orthorhombic lead tin sulfide (PbSnS2) (Amm2)
functional: r²SCAN+rVV10
reciprocal of the direction-averaged inverse hole effective mass: 0.212 m₀

triclinic C2H7N3O2 (P-1), +2.4% (010) biaxial strain, out-of-plane dimension fixed
functional: r²SCAN+D3(BJ)
remark: doubtful
reciprocal of the direction-averaged inverse hole effective mass: 3.979 m₀

trigonal molybdenum chloride (MoCl6) (P-31m), at a pressure of 0.5 GPa
functional: DFT-LDA
reciprocal of the direction-averaged inverse hole effective mass: 2.165 m₀

tetragonal Ba2GaO3Br (P4/nmm)
functional: DFT (r2SCAN)
reciprocal of the direction-averaged inverse hole effective mass: 1.766 m₀

monoclinic Sr2YBiO2Te3 (Cm), +2.4% (001) biaxial strain, out-of-plane dimension fixed
functional: DFT (PBEsol)
remark: doubtful
reciprocal of the direction-averaged inverse hole effective mass: 0.595 m₀

monoclinic TlSbP2S6 (P21)
functional: DFT (PBEsol)
reciprocal of the direction-averaged inverse hole effective mass: 1.087 m₀

monoclinic C4H12CuN2O4 (P21/c), at a pressure of 2 GPa
functional: r²SCAN+D3(BJ)
remark: doubtful
reciprocal of the direction-averaged inverse hole effective mass: 4.864 m₀

trigonal SiC (P3m1)
functional: revTPSS
reciprocal of the direction-averaged inverse hole effective mass: 0.562 m₀
experiment: SiC (alpha, wurtzite, P63mc): hole mass = 1 m_e (300 K)

tetragonal indium bismuth tantalum oxide (InBiTa2O8) (I-4), keeping the InBiV2O8 lattice
functional: GAM
reciprocal of the direction-averaged inverse hole effective mass: 3.543 m₀

triclinic Sr10N4SeS3 (P1)
functional: TM
reciprocal of the direction-averaged inverse hole effective mass: 2.121 m₀

monoclinic calcium gallium oxide (CaGa4O7) (C2/c), uniaxially strained by +0.5% along [010]
functional: DFT (PBEsol)
remark: doubtful
reciprocal of the direction-averaged inverse hole effective mass: 1.690 m₀

monoclinic C5FeO5 (C2/c), at a pressure of 2 GPa
functional: r²SCAN+D3(BJ)
remark: doubtful
reciprocal of the direction-averaged inverse hole effective mass: 5.436 m₀

hexagonal rubidium yttrium thallium selenide (RbY2TlSe4) (P-6m2), (11-20) in-plane biaxial strain of +1%
functional: DFT (PBEsol)
reciprocal of the direction-averaged inverse hole effective mass: 0.578 m₀
elastic strain energy: 1.375 meV per atom
average in-plane stress (σxx + σyy)/2 (tensile > 0): 0.795 GPa

C4H11NO2S (Pmn21), +2.25% shear strain between [100] and [001]
functional: r²SCAN+D3(BJ)-ATM
reciprocal of the direction-averaged inverse hole effective mass: 1.509 m₀
elastic strain energy: 0.190 meV per atom
shearing stress (τ): 0.321 GPa

trigonal Nb3TeI7 (P3m1)
functional: TASK
remark: doubtful
reciprocal of the direction-averaged inverse hole effective mass: 2.111 m₀

monoclinic Mg2ZnHgSSe3 (Pm), at a pressure of 1 GPa
functional: DFT (r2SCAN)
reciprocal of the direction-averaged inverse hole effective mass: 0.345 m₀